Computed values

* carbon (Fd-3m), ordered N-for-C substitution (1 per 16 C sites), neutral C15N cell of symmetry R3m, in shear on (111) along [11-2], other stresses relaxed: DFT (r2SCAN) (remark: the cell distorts with no load, and only one orientation of that was followed) magnetic moment (per 16-atom cell, at 0% shear strain) 0.87 μB, magnetic moment (per 16-atom cell, at 1.4% shear strain) 0.87 μB, magnetic moment (per 16-atom cell, at 3.5% shear strain) 0.86 μB, magnetic moment (per 16-atom cell, at 5.2% shear strain) 0.82 μB, magnetic moment (per 16-atom cell, at 6.1% shear strain) 0.80 μB, magnetic moment (per 16-atom cell, at 7% shear strain) 0.77 μB
* aluminum nitride (P6_3mc), ordered Mg-for-Al substitution (1 per 8 Al sites), wurtzite structure, neutral Al7MgN8 cell of symmetry P3m1, in tension along [0001], other stresses relaxed: DFT (r2SCAN) magnetic moment (per 16-atom cell, at 12.5% tensile strain) 1 μB, magnetic moment (per 16-atom cell, at 14.2% tensile strain) 1 μB, magnetic moment (per 16-atom cell, at 14.7% tensile strain) 1 μB, magnetic moment (per 16-atom cell, at 15% tensile strain) 1 μB, magnetic moment (per 16-atom cell, at 15.3% tensile strain) 1 μB